Formula; Symmetry; Case; Functional; Average DOS within approximately ±0.2 eV of the Fermi level [states/eV per atom]; Average Fermi velocity [10⁵ m/s]
Ag2PdSn; Amm2; on the lattice of Ag2InSn; hybrid DFT (HSE06); 0.260; 7.449
Mo₃Ag; Immm; -; DFT-LDA; 0.761; 4.057